Simulation summary

Ag2SrBaSe3 (Cm); HSE06; mean distance from Ba to its 11 nearest neighbours: 3.489 Å; mean distance from Sr to its 11 nearest neighbours: 3.460 Å
Ag2Ba2Se3 (C2/m); HSE06; mean distance from Ba to its 11 nearest neighbours: 3.540 Å